Computed values

Calculations on the reaction Ru(PhEt)(Et-chd·H)* + H2 → RuH(PhEt)(Et-chd·H)* + H* (with that H on an atom that held the fragment) on amorphous HfO2 slab with a coverage of 6.7 OH nm⁻², holding the O-Ru(PhEt)(Et-chd·H)* complex from addition of Ru(PhEt)(Et-chd) to O-H* (1.19 nm² surface unit cell, gas-phase pressure of 10 Pa) with transition-state theory on HSE06-D3(BJ)//r2SCAN+rVV10 (remark: not checked against measurements; a lower path may exist; one patch of a glass that a learned potential made; the precursor's own reaction is doubtful; the product can fall back, so it assumes a further step that takes 1 s; with estimated vibrations) yield a log10 of net reaction events per site per second at 150 °C, disregarding competing reactions of -20.5, a log10 of net reaction events per site per second at 250 °C, disregarding competing reactions of -18.6, a log10 of net reaction events per site per second at 350 °C, disregarding competing reactions of -17.3 and a log10 of net reaction events per site per second at 450 °C, disregarding competing reactions of -16.4.
With transition-state theory on r2SCAN+rVV10, we obtain for the reaction Mo(CO)6 → Mo(CO)6* (between the inhibitors) at a full inhibitor layer of (dimethylamino)dimethyl(octyl)silane (bound by SiMe2(nOct)(NMe2) → SiC11H26N* + CH3*; 1.3 per nm²) on W(110) (clean surface) (1.48 nm² surface unit cell, gas-phase pressure of 10 Pa) (remark: not checked against measurements; from a constrained structure, not a true saddle; the inhibitors move aside, over an unknown barrier; the top may be a constrained point on the way into the layer; with estimated vibrations) a log10 of net reaction events per site per second at 150 °C, disregarding competing reactions of -0.3, a log10 of net reaction events per site per second at 250 °C, disregarding competing reactions of -0.3 and a log10 of net reaction events per site per second at 350 °C, disregarding competing reactions of -0.3.
With transition-state theory on r2SCAN+rVV10, we obtain for the reaction Hf(NMe2)4 → Hf(NMe2)3* + NMe2* (Hf(NMe2)4 = tetrakis(dimethylamido)hafnium) at a full inhibitor layer of aniline (bound by aniline → C6H6N* + ½ H2; 3.3 per nm²) on Ru(10-10) (clean surface) (0.92 nm² surface unit cell, gas-phase pressure of 10 Pa) (remark: not checked against measurements; crowded by its periodic images; r2SCAN+rVV10's magnetism here may be an artefact; the inhibitors move aside, over an unknown barrier; with estimated vibrations) a log10 of the pre-exponential factor for the reaction from the adsorbed state in s⁻¹ at 250 °C of 8.4 and a log10 of the rate constant from the adsorbed state in s⁻¹ at 250 °C of -17.7.
Calculations on MoCl5 adsorbed on a full inhibitor layer of diethyl sulfide (bound by Et2S → C2H5S* + C2H5*; 2.2 per nm²) on bare TiN(100) (1.78 nm² cell, gas at 10 Pa) with transition-state theory on r2SCAN+rVV10 (remark: not checked against measurements; with estimated vibrations) yield a base-10 logarithm of the equilibrium fractional coverage of the intact adsorbate at 400 °C, without reactions of 0.0.